Crystal	System	Functional	Peak relaxation-time-normalized power factor at 300 K [×10¹⁰ W/(m K² s)]	Peak relaxation-time-normalized power factor at 600 K [×10¹⁰ W/(m K² s)]	Peak relaxation-time-normalized power factor at 900 K [×10¹⁰ W/(m K² s)]
elpasolite Cs2NaYF6	electron carriers	r2SCAN + SOC	2.8	7.7	14